First-principles data

At the r2SCAN with HSE06 band edges level, a copper vacancy in Cu4SnP10 in R3m, #160 (at (0.16, 0.84, 0.21) on the 9b Wyckoff position) shows an acceptor level (0/1-) above E_v of 0.02 eV and an acceptor level (0/1-) below E_c of 1.02 eV. According to r²SCAN, Ru2TiSi (111) in Fm-3m, #225 (a half layer of Ti termination above Ru, from the bulk band edges) has a VBM depth below vacuum of 3.00 eV. According to r2SCAN+U, BaY2NiO5 (100) in Immm, #71 (BaY2NiO5 termination above BaY2NiO5) has a depth of empty surface states below the conduction band minimum of 0.15 eV and a tensile surface stress τ averaged over in-plane directions of 1.1 N/m. According to r²SCAN, the (0001) surface of CsK2 in P63/mmc (ending in Cs over K and, on the other side, ending in 3 K over Cs) has an average surface energy of the two slab faces of 0.10 J/m^2 and a directionally averaged mean tensile surface stress f of 0.0 N/m. According to HSE06, boron on the gallium site next to tin on the gallium site in GaAs (remark: shallow levels aren't counted) has a charge state stable across the entire band gap of 1 e. At the r2SCAN+U+rVV10 level, TiCl3 (001) in C2/c, #15 (3 Cl termination above 2 Ti, pattern: 1 of 2 that end so, from the bulk band edges) shows a VBM depth below vacuum of 6.59 eV. According to HSE06, a silicon-on-magnesium antisite defect in Cu2MgSiS4 in I-42m, #121 has a double donor level (2+/1+) above E_v of 0.90 eV, a double donor level (2+/1+) below E_c of 2.07 eV, a donor level (1+/0) above E_v of 1.00 eV, a donor level (1+/0) below E_c of 1.98 eV, an acceptor level (0/1-) above E_v of 2.45 eV and an acceptor level (0/1-) below E_c of 0.52 eV. At the r2SCAN+U level, Ba2CoSi2O7 (100) in P-421m, #113 (O termination above Ba, from the bulk band edges) shows a VBM depth below vacuum of 5.45 eV.